Compound & System & Functional & Remark & Initial-state In 1s core-level binding energy shift relative to the In average in the defect-free film [eV] & In 1s binding energy shift in the initial-state approximation, relative to the same atom without the defect [eV] \\
\hline
amorphous In2O3 & In atom (bonded to 5 O; to 4 O without the defect; 3.52 Å from the defect) at interstitial H (charge -1; as a hydroxyl; nearest metals In at 2.6 Å, In at 2.7 Å, In at 2.8 Å, In at 3.5 Å and In at 3.6 Å) & DFT (r2SCAN) & not checked against measurements; a learned potential made the glass; the structure isn't a minimum in HSE06; it may ionize in a larger cell; metals trap two of the electrons, and in HSE06 such forms are almost never as stable as charge +1; includes a lasting rearrangement of the glass; without the cell's charged background, about 0.2 eV higher per unit of positive charge; with the core hole its sign may differ & -0.22 & -0.03 \\